CdCo3O4 in No. 6 by DFT-PBEsol (remark: not the ground state) => ΔHf -0.69 eV per atom
ZrTe in Fm-3m by DFT (LDA) (remark: doubtful: it includes the strain energy of another functional's geometry) => ΔHf -0.59 eV per atom